DFT results

* NdNiSi in P4/nmm, #129: r2SCAN+rVV10 crystallographic density Dx 6.76 g/cc, electronic density of states at the Fermi level N(EF) 0.784 per eV per atom
* RhPtSb2 in P-6m2, #187: r²SCAN crystallographic density Dx 11.26 g/cc, energy relative to competing phases 11 meV per atom, atomisation energy per atom 4.52 eV/atom, electronic density of states at the Fermi level N(EF) 0.42 per eV per atom
* LiZnSnSbO6 in Pnn2: r2SCAN+rVV10 crystallographic density Dx 6.11 g/cc, energy relative to competing phases 23 meV per atom, atomisation energy per atom 4.52 eV/atom
* AuAlTe2 in Ibam, #72: r2SCAN+rVV10 crystallographic density Dx 6.76 g/cc, energy relative to competing phases 3 meV per atom, atomisation energy per atom 3.46 eV/atom
* tetragonal Ta5Si3: r²SCAN crystallographic density Dx 13.01 g/cc, energy relative to competing phases 53 meV per atom, atomisation energy per atom 7.34 eV/atom, electronic density of states at the Fermi level N(EF) 0.42 per eV per atom; vs experimental value: density 13.3 g/cm³ (β, Si3W5 type)
* TiNiH3 in Cmcm, #63: r²SCAN crystallographic density Dx 5.35 g/cc, energy relative to competing phases -11 meV per atom, atomisation energy per atom 3.62 eV/atom, electronic density of states at the Fermi level N(EF) 0.32 per eV per atom
* Bi2In4S9 in P2_1/m, #11: r2SCAN+rVV10 crystallographic density Dx 5.50 g/cc, energy relative to competing phases 4 meV per atom, atomisation energy per atom 3.56 eV/atom
* Y4BiSb3 in Pm-3m: r²SCAN crystallographic density Dx 6.36 g/cc, energy relative to competing phases 3 meV per atom, atomisation energy per atom 4.63 eV/atom, electronic density of states at the Fermi level N(EF) 0.10 per eV per atom